Within TASK, a C vacancy with 4 N in place of 4 Si beside it near the interface of SiO2 on the polar faces of 4H-SiC (4H-SiC(0001) Si-face/SiO2, interface no. 1, 3.8 Å on the semiconductor side) (remark: one site in one model; one charge is only metastable; includes a wider rearrangement of the stack; the same calculation in HSE06 missed its lab check) is found to have a (+4/+3) charge transition level above the VBM of 4H-SiC of -0.57 eV.